crystal, space group, system, theory, remark, result
Nb4Pd3PtGe4, "Pm, No. 6", -, PET-OMat-S (machine-learned potential), -, volume 16 Å³/atom
TiTa2NbC4, "P4/mmm, No. 123", "neutral point defect Ta_Nb, 32-atom host supercell, chemical potentials taken from the elemental phases", r2SCAN-L, doubtful: it includes the strain energy of another functional's geometry, formation energy -0.1 eV
Ga3BNP3, "Amm2, No. 38", -, r²SCAN, -, lattice constant a 3.500 Å; lattice constant b 7.101 Å; lattice constant c 10.07 Å
Ca6S5, "C2/m, No. 12", -, DD-r2SCANH, -, computed widest gap near the Fermi level 2.337 eV; computed gap between filled and empty levels 1.258 eV
Ta5Ru6Cu, "Immm, No. 71", "(001) face, film thickness 19.7 Å", r²SCAN, -, mean distance to the nearest neighbour 2.630 Å; distance between the film's outermost nuclei 17.90 Å; shortest distance between two atoms 2.507 Å
CdI3, C2, "Cl substituting for I (site 2 of 4), 1 in 36", HSE06, doubtful: it relaxed to a cell whose proportions differ from the given one's by over 8%, substitution energy 0.3 eV
NiNb2S4Se2, "C2/m, No. 12", -, HSE06+D3(BJ), -, density of states within about 0.2 eV of the Fermi level 0.142 states/eV per atom
Na4MgSi2Se6, "C2, No. 5", "neutral point defect Mg_Na (site 3 of 4), 26-atom host supercell, chemical potentials taken from the elemental phases", PET-OMat-S+D3(BJ) (machine-learned potential), -, formation energy 0.8 eV
Mg4Pt2InAl, "P-6m2, No. 187", "(11-20) face, film thickness 4.5 Å", HSEsol, -, density of states within about 0.2 eV of the Fermi level 0.544 states/eV per atom
La3NOS2, "C2/m, No. 12", "(100) face, film thickness 7.8 Å", HISS+SOC, -, computed band gap 2.2 eV
PtTe, "R-3m, No. 166", -, r2SCAN+D3(BJ), -, density of states within about 0.4 eV of the Fermi level 0.442 states/eV per atom
Ba3Pt4Sn4, "I-43m, No. 217", "point defect Sb_Sn, dopant: Sb, 25%", PBEsol, -, lattice constant a 8.376 Å; mean distance from the doped site to its 4 nearest neighbours 2.672 Å; change in volume per atom -0.099 %